Simulation summary

r²SCAN predicts that Ti2Si3As (space group I-4m2) has a theoretical density of 4.72 g/cc, a decomposition energy (negative if stable) of 69 meV atom⁻¹, a cohesive energy of 4.93 eV per atom and a density of states at the Fermi level of 0.25 per eV per atom.

r²SCAN predicts that a (101)-oriented surface of CaNiAs<sub>2</sub> (space group Cmcm) (treated as non-magnetic) has an E<sub>surf</sub> of 0.70 J m-2.

HSE06 predicts that MgTiO2 (space group R-3m) has a calculated energy band gap of 1.57 eV.

r²SCAN predicts that Mn<sub>3</sub>Co<sub>2</sub>As<sub>5</sub> (space group P6<sub>3</sub>/mmc) has a bulk elastic modulus of 107 GPa.

r2SCAN+U predicts that Ti<sub>2</sub>V<sub>2</sub>O<sub>7</sub> (space group C2/m) has a calculated energy band gap of 1.49 eV.

r²SCAN gives Sr<sub>2</sub>TiSiO<sub>6</sub> (space group Fm-3m) a bulk elastic modulus of 209 GPa.

r²SCAN gives Zn<sub>17</sub>Zr<sub>17</sub>TaN<sub>36</sub> (space group Cm) a formation energy of -1.08 eV per atom.

r²SCAN gives Ca<sub>3</sub>Lu<sub>4</sub>O<sub>9</sub> (space group C2/m) a formation energy of -3.58 eV per atom.

r2SCAN+rVV10 gives a (101)-oriented surface of Sr<sub>2</sub>Pd<sub>2</sub>In (space group C2/c) an E<sub>surf</sub> of 0.88 J m-2.

r²SCAN gives RbInO<sub>2</sub> (space group Pbca) a net spin moment of 0.00 μB/atom.

r²SCAN predicts that a (001)-oriented surface of Er<sub>10</sub>ZrCoNi<sub>7</sub>Bi<sub>11</sub> (space group P1) (remark: on the second side of (001), C next to Er and Ni, H to Ni) has a r2SCAN CH<sub>4</sub>* dissociation barrier of 0.42 eV, a r2SCAN E<sub>act</sub> for surface dissociation of CH<sub>4</sub> (gas-phase initial state) of 0.20 eV, a DFT-r2SCAN energy of side-by-side CH<sub>4</sub> dissociation products of -0.30 eV and a r2SCAN TS energy for CH<sub>4</sub> dissociation relative to the gas-phase molecule and clean surface of 0.20 eV.

r2SCAN+rVV10 predicts that BaSrZrWO<sub>4</sub>N<sub>2</sub> (space group Cc) has a net spin moment of 0.00 μB/atom.